DFT results

Compound, Symmetry, Method, Result
HfSi on InGaAs2(110), -, r²SCAN, interfacial energy per unit area (γ_int) 1.00 J m⁻²
CdZnTe₂ (110) contacted by Cd, -, r²SCAN, interfacial energy per unit area (γ_int) 0.487 J m⁻²
I4/mcm Hf2Si(001) on Fm-3m GeTe(100), -, r2SCAN+rVV10, shortest interatomic distance across the interface 2.45 Å; interface dipole potential -0.0701 eV
"AlInP₂ (112) [zincblende (110)]/CuInSe₂ (110) interface, coincidence cell 2", -, r2SCAN+rVV10, ideal work of separation (W_sep) 1.49 J m⁻²; shortest interatomic distance across the interface 2.23 Å; interface dipole potential -0.0222 eV
bilayer with CaI₂ on top of CdI₂, -, r2SCAN+rVV10, interlayer adhesion energy 8.14 meV Å⁻²; interlayer separation 3.86 Å; interface dipole energy -0.0114 eV
tetragonal Cd₂TeSe, "P4̄m2, #115", HSE06, calculated direct band gap 1.36 eV; calculated band gap in the presence of spin-orbit coupling 1.11 eV
MgAl₂O₄ (100)/ZnCr₂O₄ (100) heterointerface, -, r2SCAN+rVV10 with HSE06 band edges, VBO (film relative to the substrate) -1.68 eV; CBO (film relative to the substrate) 1.33 eV
ZnWO₄ (010)/Cs₂P₃ (001) interface, -, r2SCAN+rVV10, ideal work of separation (W_sep) 0.293 J m⁻²; shortest interatomic distance across the interface 3.29 Å; interface dipole potential 2.74 eV